{"compound": "CdO6Ta2", "space_group": "Pnma", "method": "r2SCAN", "net magnetization [μB per atom]": 0.00}
{"compound": "WCoB", "space_group": "Pnma", "method": "PBEsol", "net magnetization [μB per atom]": 0.00}
{"compound": "LaO5S2Ti2Y", "space_group": "P4/nmm", "method": "r2SCAN", "net magnetization [μB per atom]": 0.00}
{"compound": "NiO4Sr2", "space_group": "Fd-3m", "method": "r2SCAN", "net magnetization [μB per atom]": 0.57}
{"compound": "Ta2VRh", "space_group": "Fm-3m", "method": "revTPSS", "net magnetization [μB per atom]": 0.00}
{"compound": "Sr2RuC18H18Br6", "space_group": "P-3", "method": "r2SCAN+rVV10", "net magnetization [μB per atom]": 0.00}
{"compound": "LaO6SbTi", "space_group": "P312", "method": "r2SCAN+U", "net magnetization [μB per atom]": 0.00}
{"compound": "AgO2Y", "space_group": "I41/amd", "method": "r2SCAN", "net magnetization [μB per atom]": 0.00}
{"compound": "α-GeTe", "space_group": "R3m", "method": "r2SCAN", "net magnetization [μB per atom]": 0.00}
{"compound": "BiSe3Y4", "space_group": "Pm-3m", "method": "r2SCAN+rVV10", "net magnetization [μB per atom]": 0.00}
{"compound": "YBiTe3", "space_group": "R-3m", "method": "r2SCAN+rVV10", "net magnetization [μB per atom]": 0.00}
{"compound": "V2GaC", "space_group": "P63/mmc", "method": "r2SCAN", "net magnetization [μB per atom]": 0.00}
{"compound": "I2Si", "space_group": "P-3m1", "method": "r2SCAN+rVV10", "net magnetization [μB per atom]": 0.00}
{"compound": "NiAs-type ScTe", "method": "PBEsol", "net magnetization [μB per atom]": 0.00}
{"compound": "β-MoGe2", "space_group": "I4/mmm", "method": "r2SCAN", "net magnetization [μB per atom]": 0.00}
{"compound": "MoOsB3", "space_group": "P63mc", "method": "r2SCAN", "net magnetization [μB per atom]": 0.00}
{"compound": "fluorite-type AuGa2", "method": "r2SCAN", "net magnetization [μB per atom]": 0.00}
{"compound": "LiMgAlF6", "space_group": "P312", "method": "r2SCAN", "net magnetization [μB per atom]": 0.00}
{"compound": "PdPo7O16", "space_group": "P-1", "method": "r2SCAN", "net magnetization [μB per atom]": 0.00}
{"compound": "Cl3Ge2Te", "space_group": "P3m1", "method": "r2SCAN+rVV10", "net magnetization [μB per atom]": 0.00}
{"compound": "RhSiTe", "space_group": "Pbca", "method": "HSEsol", "net magnetization [μB per atom]": 0.00}
{"compound": "Be2Ge3O8", "space_group": "C2/m", "method": "r2SCAN", "net magnetization [μB per atom]": 0.00}
{"compound": "Mg2Ga2(CN2)5", "space_group": "P-1", "method": "r2SCANh", "net magnetization [μB per atom]": 0.00}
{"compound": "ScGe", "space_group": "Pnma", "method": "r2SCAN", "net magnetization [μB per atom]": 0.00}